Simulation summary

DD-PBE0 on HSE06 geometries gives a complex of a germanium substitutional on silicon and a carbon substitutional on silicon (Ge_Si–C_Si) in alpha-quartz SiO2 (P3221, no. 154) (charge +1, spin 1/2, about C1 symmetry, nucleus: Si with 4 O at 1.61 to 1.62 Å, 3.49 Å from the atom with the most spin) a spin density integrated over the atom's Voronoi cell of 0.000 electrons. harmonic transition-state theory on rev-vdW-DF2 predicts that the reaction Al(CH3)2* + TiBr4* → Al(CH3)2Br* + TiBr3* on Al-terminated Al3Ti(110) (remark: this method missed its lab check on barriers; an adsorbate has partly split; the program warned about an electronic state; further bonds break past the saddle) has a log10 of the reverse reaction rate per site in s⁻¹ at unit coverages and 300 °C of 10.8. r2SCAN meta-GGA predicts that Ta3Ga2 (P4/mbm) (r2SCAN structure) has a ρλ along the a axis at constant λ of 27.4 ×10⁻¹⁶ Ω m², a resistivity–mean free path product for transport along c, constant-λ approximation of 11.7 ×10⁻¹⁶ Ω m² and a constant-mean-free-path ρλ (harmonic mean over the three principal axes) of 19.0 ×10⁻¹⁶ Ω m². BEEF-vdW on rev-vdW-DF2 geometries gives an ordered monolayer of the sulfonic acid C18H38O3S (R-SO3H → RSO3* + ½ H2, R = octadecyl) on clean Ru(0001) single-crystal surface (remark: this kind of calculation missed its lab check) an energetically most favorable coverage on a per-molecule basis (out of 3.17, 3.97 and 4.54) of 3.97 molecules/nm². r2SCAN meta-GGA gives an O atom (bonded to 2 Ga and 1 Zn at 1.84 to 1.99 Å) in a-InGaZnO4 obtained at a quenching rate of 270 K ps⁻¹ (defect-free, quenched sample 2) (remark: such values missed their lab check; a learned potential made the glass) a nuclear quadrupole coupling constant C_Q of ¹⁷O of 5.47 MHz and an asymmetry parameter η of the electric field gradient tensor of 0.45. r2SCAN+rVV10//rev-vdW-DF2 gives the elementary step CH3CCH* + * → CH3CC* + H* on RuAl(100) with Al termination (remark: not checked against measurements; the program warned about an electronic state) a ΔE of reaction with adsorbates at infinite separation of 0.44 eV. r2SCAN+rVV10 gives H2O adsorbed on a full inhibitor layer of acetylacetone (enol) (bound by Hacac → C5H7O2* + ½ H2; 3.3 per nm²) on clean (110) facet of Mo (1.54 nm² cell) (remark: this method missed its lab check on layers' densities and losses; includes a rearrangement of the surface; the reference surface relaxed to a lower form) an E_ads of the molecule (negative = bound) of -0.31 eV. r2SCAN with a full core hole gives an O atom (neighbours Ga at 1.86 Å (which has 4 O), Ga at 1.90 Å (4 O), In at 2.14 Å (6 O)) in amorphous In-Ga oxide (In:Ga = 3:1) (defect-free, quenched sample 1, 1 eV broadening, energy scale calibrated to ZnO's measured peak) (remark: not checked against measurements; a learned potential made the glass) a σ_peak (O K-edge absorption, 1st of 3 peaks) of 1.27 Mb, an O K-edge absorption cross section at the 2nd of 3 peaks of 0.75 Mb and an O K-edge XAS peak height (absolute cross section, 3rd of 3 peaks) of 0.31 Mb. transition-state theory on rev-vdW-DF2//r2SCAN+rVV10 gives the etch step PF3(g) → F (on 1 Ge) + PF2 (on 1 Ge) (PF3 breaking its P-F bond) on bare p(2×2)-reconstructed Ge(100) surface (buckled dimers) (1.28 nm² cell) (remark: not checked against measurements; a higher saddle may lie on the way) a log10(r/s⁻¹) for barrier crossing per vacant site from the gas at 1 Torr and 25 °C of 2.4, a log10(r/s⁻¹) for barrier crossing per vacant site from the gas at 1 Torr and 250 °C of 2.0, a log10(r/s⁻¹) for barrier crossing per vacant site from the gas at 1 Torr and 600 °C of 2.0, a log10 of the rate constant in s⁻¹ for passage from the adsorbed state through the TS at 25 °C of 6.1, a log10 of the rate constant in s⁻¹ for passage from the adsorbed state through the TS at 250 °C of 8.9 and a log10 of the rate constant in s⁻¹ for passage from the adsorbed state through the TS at 600 °C of 10.5. ωB97M-V//ωB97X-D3(BJ) predicts that the gas-phase dissociative ionization e⁻ + V(O)Me2 → VMe2⁺ (rearranged) + O + 2 e⁻ (remark: not checked against measurements; unsure, as CCSD(T) disagrees) has a thermochemical threshold at 0 K of 12.68 eV. r2SCAN on r2SCAN+rVV10 geometries predicts that one Ne atom in Si28B6P4O75 glass (a borophosphosilicate with Si, B and P in the atomic proportions 14:3:2) (at one cell's bottleneck, in a ring of 4 Si, 1 B, 2 P and 7 O atoms, centred 2.02 Å from the nearest atom of the undisturbed glass, closest contact Ne to O 2.41 Å) (remark: not checked against measurements; the glass is a bond-switching model; the top is approximate, as no saddle converged) has an Ea for permeation (highest transition state on the easiest route through the glass vs. the free gas) of 0.60 eV and a diffusion energy barrier ΔE_diff (top of the easiest pathway through the glass, with the lowest-energy site as zero) of 0.67 eV. B2GP-PLYP-D3(BJ)//ωB97X-D3(BJ) predicts that the gas-phase ion-pair formation e⁻ + WOCl4(SMe2) → WOCl4⁻ + Me2S⁺ + e⁻ (remark: not checked against measurements) has a thermochemical threshold at 0 K of 5.89 eV. HSE06 on r2SCAN geometries predicts that HfO2 (P21/c) (baddeleyite structure, axes a < b < c, β = 100°, in shear on (011) along [100], other stresses relaxed) (remark: the same calculation in r2SCAN missed its lab check; the functionals may not fail in the same way) has an ideal shear strength (estimated at the r2SCAN peak strain) of 9.85 GPa. optB88-vdW//rev-vdW-DF2 gives Al(CH3)2Cl adsorbed on Al/Ir-terminated IrAl(110) (remark: the same calculation in rev-vdW-DF2 missed its lab check on binding energies) a harmonic ΔG_ads at 200 °C, 10 Pa of -0.42 eV, a harmonic ΔG_ads at 300 °C, 10 Pa of -0.14 eV and a harmonic ΔG_ads at 400 °C, 10 Pa of 0.15 eV. scalar-relativistic r2SCAN predicts that an isolated neutral Na–Ir atom pair (lowest electronic state found) has a highest occupied molecular orbital (HOMO) energy at r = 2 Å of -4.27 eV and a highest occupied molecular orbital (HOMO) energy at r = 2.2 Å of -3.96 eV. DLPNO-CCSD(T)/CBS//B3LYP-D4 plus ωB97M-V/SMD solvation predicts that the aqueous cleavage of the Si-H bond of Si(SiH3)(PH2)(OH)-H (a cluster model of silicon with phosphorus) by F⁻ (3 further explicit waters, etchant at 1 mol/L, associative path) (remark: this method missed its lab check; the change with temperature is unreliable; rough, as its top isn't a saddle) has a log10 of the per-bond transition state theory rate in s⁻¹ at 80 °C in 1 M etchant of -2.7. ωB97M-V/C-PCM//B3LYP-D4 predicts that Si–O bond cleavage in SiF3-OSiH3 (a cluster model of SiO2) by H3PO4 together with H3O⁺ in aqueous solution (3 further explicit waters, etchant at 1 mol/L, its parts already together, associative path) (remark: this method missed its lab check; the change with temperature is unreliable; rough, as its top isn't a saddle) has a log10(k_Eyring/s⁻¹) per bond at 80 °C with 1 mol/L pre-associated etchant of 1.6 and a log10(k_Eyring/s⁻¹) per bond at 160 °C with 1 mol/L pre-associated etchant of 2.0. r2SCAN on r2SCAN+rVV10 geometries gives a C atom (bonded to 3 H and C) of intact adsorbed EtCOOH on uncovered (111) face of rhodium (coverage 1.01 per nm²) an initial-state Bader charge of C (no core hole) of 0.04 e. PBEsol ΔSCF on r2SCAN+rVV10 geometries predicts that a Mo atom (in C5MoO5; bonded to 5 C, and to N of the surface) of the adsorbed product of the step Mo(CO)6 → Mo(CO)5* + CO on β-Si3N4(0001) surface with 6.0 NH2 and 6.0 NH groups per nm² (coverage 0.67 per nm²) (remark: not checked against measurements; the product may have lower forms; less sure for a transition metal in a compound) has a core-level Mo 3d5/2 binding-energy shift (relative to Mo bonded to 6 C in gaseous hexacarbonylmolybdenum) of -2.48 eV. HSE06 hybrid DFT predicts that an O vacancy (charge +1; the missing O was bonded to 1 In and 3 Zn; nearest metals Zn at 1.6 Å, Zn at 1.9 Å, In at 2.5 Å, Zn at 3.2 Å and Zn at 3.5 Å) in amorphous In-Ga-Zn oxide (In:Ga:Zn = 2:1:2) (remark: not checked against measurements; a learned potential made the glass) has an E(q) − [E(q+1) + E(q−1)]/2 (positive means charge state q is never stable) of 0.64 eV. ωB97X-D3(BJ) gives gaseous Si(NHMe)⁻ (triplet, anion of: (methylamido)silicon) (remark: a ground state's spin is unsure; the ion is at best metastable) a zero point energy (ZPE) of 1.438 eV, a lowest vibrational frequency in the harmonic approximation of 146 1/cm and a highest harmonic vibrational frequency of 3572 1/cm. r2SCAN meta-GGA predicts that slip by [001] on (100) in RuSi (Pm-3m, no. 221) has a magnitude of the slip vector of 2.914 angstrom. transition-state theory on rev-vdW-DF2//r2SCAN+rVV10 gives the reaction Hf(NEtMe)4 → C12H31HfN4* + H* (by C-H scission; Hf(NEtMe)4 = tetrakis(ethylmethylamido)hafnium) at a full inhibitor layer of bis(dimethylamino)dimethylsilane (bound by SiMe2(NMe2)2 → SiC4H12N* + C2H6N*; 1.3 per nm²), less one molecule per cell, on bare W(110) (1.48 nm² cell, gas at 10 Pa) (remark: not checked against measurements; with estimated vibrations) a lg(r_net / s⁻¹) per site, competing pathways excluded, T = 150 °C of 4.1, a lg(r_net / s⁻¹) per site, competing pathways excluded, T = 250 °C of 4.1 and a lg(r_net / s⁻¹) per site, competing pathways excluded, T = 350 °C of 4.0. RPBE//rev-vdW-DF2 predicts that the reaction Ir(cyclo[C(CHCH3)CHCHCHCH])* → Ir* + cyclo[C(CHCH3)CHCHCHCH]* on Ir(211) (remark: the saddle has no imaginary mode on a rigid slab) has an Ea from the adsorbed reactant of 1.21 eV. PBEsol (partly with r2SCAN force constants) + T-matrix and Boltzmann transport predicts that a nickel substitutional on indium (Ni_In) in bixbyite In2O3 (Ia-3, no. 206) (S6-symmetric In site, charge +1, no free-carrier scattering, 1e20 defects/cm³) (remark: the same calculation in r2SCAN missed its lab check on dopants that give free carriers; the defect's scattering is probably a little low; the change in the bonds probably reaches beyond the atoms calculated) has an average phonon-defect scattering rate at 0.5 THz due to force-constant changes only of 0.024 ns⁻¹, an average phonon-defect scattering rate at 1 THz due to force-constant changes only of 0.32 ns⁻¹, an average phonon-defect scattering rate at 1.5 THz due to force-constant changes only of 1.3 ns⁻¹, an average phonon-defect scattering rate at 2 THz due to force-constant changes only of 4.1 ns⁻¹, an average phonon-defect scattering rate at 3 THz due to force-constant changes only of 31 ns⁻¹ and an average phonon-defect scattering rate at 4 THz due to force-constant changes only of 51 ns⁻¹. ωB97M-V//ωB97X-D3(BJ) gives the RuCl(CO)3⁺ + Cl dissociation pathway of isolated RuCl2(CO)3⁺ (remark: not checked against measurements) a dissociation energy at 0 K of 1.66 eV. r2SCAN-D4//ωB97X-D3(BJ) gives the reactant complex of the gas-phase abstraction Ru(CH3)Cp(CO)2 + OH → Ru(CH2)Cp(CO)2 + H2O (doublet) (remark: not checked against measurements) a relative enthalpy at 298 K (vs. separated reactants) of -16.6 kJ/mol. scalar-relativistic ωB97M-V predicts that an isolated neutral Al–Nb atom pair (lowest electronic state found, relative to the separate atoms) (remark: not checked against measurements) has a V(r = 1.1 Å) of 68.00 eV, a V(r = 1.2 Å) of 43.99 eV, a V(r = 1.3 Å) of 28.51 eV, a V(r = 1.4 Å) of 18.60 eV, a V(r = 1.5 Å) of 11.98 eV and a V(r = 1.6 Å) of 7.488 eV. optB88-vdW//r2SCAN+rVV10 gives the reaction Hf(OtBu)4 → Hf(OtBu)3* + OtBu* (Hf(OtBu)4 = tetrakis(tert-butoxo)hafnium) on OH-terminated a-WO3 (4.1 OH/nm²) as a model for tungsten native oxide (1.46 nm² cell) (remark: not checked against measurements; one patch of a glass that a learned potential made) a ΔE, separated reactants → adsorbed products of -1.94 eV. HSE06 on r2SCAN geometries gives an O atom (bonded to 2 Ga and 1 Zn at 1.84 to 1.97 Å) in amorphous indium gallium zinc oxide with an atomic ratio of In:Ga:Zn = 1:4:1 (defect-free, quenched sample 1) (remark: such values missed their lab check; a learned potential made the glass) a nuclear quadrupole coupling constant C_Q of ¹⁷O of 4.68 MHz. HSE06 on r2SCAN geometries predicts that AlN (P63mc) (wurtzite structure, under a constant hydrostatic pressure of 8 GPa, in tension along [2-1-10], other stresses relaxed, stress and strain counted from the hydrostatic state) (remark: not checked against measurements) has an ideal tensile strength estimated at the r2SCAN peak strain of 32.0 GPa. rev-vdW-DF2//r2SCAN+rVV10 gives the reaction As (adatom) + P (top layer) → As (top layer) + P (adatom) (an adatom's exchange into the top layer) on clean InP (110) (1.47 nm² cell) (remark: not checked against measurements) a ΔE_rxn of 0.31 eV and a ΔE_rxn, product at the best site found of 0.05 eV.